Computed values

Crystal  Symmetry  System  Theory  Remark  Result
CuZn3W4O16 (copper zinc tungsten oxide)  P2  -  r²SCAN  -  computed non-polar reference's band gap 1.16 eV
β-lead(II) oxide  -  300 K  r2SCAN+rVV10  -  median speed (heat carriers along the worst direction) 1.0 km/s; median lifetime (heat carriers along the worst direction) 63 ps
FeAlB2O6  R-3  300 K  r2SCAN+U  -  lattice thermal conductivity 21 W/(m K); isotopically pure lattice thermal conductivity 21 W/(m K); lattice thermal conductivity in 100 nm grains 13 W/(m K); lattice thermal diffusivity 7.2 mm²/s; isochoric heat capacity 2.89 MJ/(m³ K); heat capacity weighted anharmonic linewidth percent of frequency 0.79
Ag3AuSe2 (silver gold selenide)  R32  -  r²SCAN  -  elastic constant (C11) 64.8 GPa; elastic constant (C12) 50.9 GPa; elastic constant (C13) 48.3 GPa; elastic constant (C33) 156 GPa; elastic constant (C44) 4.9 GPa; elastic constant (C14) -1.6 GPa
Ba2YNbO6  Fm-3m  Y 3d5/2 core level  HSE06  -  binding energy from the valence band top 152.71 eV
BaLa2Se4 (barium lanthanum selenide)  Pnma  600 K  r2SCAN+rVV10  -  frequency below which heat is carried (50%) 39 cm-1; frequency below which heat is carried (90%) 99 cm-1
3R-MoTe2  R3m  -  r²SCAN  -  band gap's slope at 300 K (by vibrations at a fixed lattice) -0.25 meV/K; band gap's zero point shift (by vibrations at a fixed lattice) -31 meV; band gap's shift at 300 K (by vibrations at a fixed lattice) -86 meV
praseodymium pentaphosphide (PrP5)  P21/m  -  HSE06  -  undoped conductivity over relaxation time (best conducting, 300 K) 7.3e-05 ×10¹⁸ per Ω m s; undoped conductivity over relaxation time (best conducting, 600 K) 0.034 ×10¹⁸ per Ω m s; undoped conductivity over relaxation time (best conducting, 900 K) 0.35 ×10¹⁸ per Ω m s; undoped conductivity over relaxation time (second, 300 K) 4.5e-05 ×10¹⁸ per Ω m s; undoped conductivity over relaxation time (second, 600 K) 0.020 ×10¹⁸ per Ω m s; undoped conductivity over relaxation time (second, 900 K) 0.20 ×10¹⁸ per Ω m s
MnCaGe2O6  C2/c  300 K  r2SCAN+U  -  lattice thermal conductivity (a) 4.4 W/(m K); lattice thermal conductivity (b) 3.3 W/(m K); lattice thermal conductivity (c) 6.0 W/(m K)
BiB3F12  P63/m  p-type conduction  r2SCAN + spin-orbit coupling  The holes are so heavy that they may hop rather than move in bands, which the calculation assumes  Seebeck coefficient at 900 K (doping 1e+18 per cm³) 844 μV/K; Seebeck coefficient at 900 K (doping 1e+19 per cm³) 646 μV/K; Seebeck coefficient at 900 K (doping 1e+20 per cm³) 447 μV/K; Seebeck coefficient at 900 K (doping 1e+21 per cm³) 247 μV/K
GaInTeO6  P-31c  -  r²SCAN  -  electronic permittivity 3.98; ionic permittivity 7.36; refractive index 2.00; birefringence 0.085; reflectance below the gap 0.111; electronic polarisability 12.2 Å³ per formula unit
NiGaO3 (nickel gallium oxide)  P-1  -  r2SCAN+U  -  rms displacement along one axis at 0 K (Ni) 0.034 Å; rms displacement along one axis at 0 K (Ga) 0.036 Å; rms displacement along one axis at 0 K (O) 0.051 Å